MACE-MPA-0 (machine-learned potential) run on LaZnGa2Al4 (P4/mmm, tetragonal) finished: elastic constant C44 = 46.74 GPa, Poisson's ratio (Hill average) = 0.269, longitudinal speed of sound in a polycrystal = 4.956 km/s, transverse speed of sound in a polycrystal = 2.787 km/s, elastic Debye temperature = 344.5 K
SCAN+rVV10 run on Sn3Si2GeN8 (Cm), at 10 GPa finished: hole mass (harmonic mean over directions) = 0.707 m_e
DFT (LDA) run on B2AsSb (R3m, rhombohedral) finished: volume = 15.4 Å³ per atom
DFT-PBEsol run on Cr6WSi (Pm-3) finished: bulk modulus = 265 GPa
MS-PBEl run on Mn2Ni3 (R-3m, rhombohedral) finished: calculated band gap = 0.00 eV
MACE-MPA-0 (machine-learned potential) run on LuCuP2 (P4/nmm, tetragonal) finished: energy of formation = -0.86 eV per atom
PBEsol+DMFT run on VPtSe3Te (Cm, monoclinic) finished: largest lasting moment of a d shell in the paramagnet = 1.219 μB, largest instantaneous moment of a d shell = 2.034 μB
DFT-r2SCAN run on ScTiTaO6 (P-31c, trigonal) finished: hole mass (harmonic mean over directions) = 1.195 m_e, shear modulus (Hill average) = 96.66 GPa, Young's modulus (Hill average) = 247.6 GPa, elastic constant C11 = 373.9 GPa, elastic constant C12 = 164.7 GPa